Computed values

Task: estimate the PBE+rVV10L result for LaRu3Si2 (space group P6/mmm).
Answer: formation energy from the elements -0.63 eV atom⁻¹

Q: What does MS2 give for lanthanum tantalate (space group I$\bar{4}$m2) (remark: doubtful: it includes the strain energy of another functional's geometry)?
A: The formation energy from the elements is -3.11 eV atom⁻¹.

Task: estimate the DFT-LDA result for GeBi2Te4 (space group R-3m).
Answer: formation energy from the elements -0.02 eV atom⁻¹
In the lab, it shows a formation enthalpy of -114 kJ/mol, or -0.169 eV/atom.

Task: estimate the GGA-PBE result for RuCo$_3$Si$_8$ (ruthenium cobalt silicide) (space group C2/m) (remark: doubtful: it includes the strain energy of another functional's geometry).
Answer: formation energy from the elements -0.39 eV atom⁻¹

Q: What does PET-OMat-S (machine-learned potential) give for intermetallic Pt$_3$Cu (space group P$\bar{6}$m2)?
A: The formation energy from the elements is -0.05 eV atom⁻¹.

Q: What does GGA-PBE give for MgMn2NiB2 (space group P6422)?
A: The formation energy from the elements is -0.17 eV atom⁻¹.

Task: estimate the r²SCAN result for K2RbBiCl6 (space group Fm-3m).
Answer: formation energy from the elements -1.72 eV atom⁻¹

Task: estimate the RPBE result for SnV2CGe2 (space group P3m1) (remark: doubtful: it includes the strain energy of another functional's geometry).
Answer: formation energy from the elements 0.40 eV atom⁻¹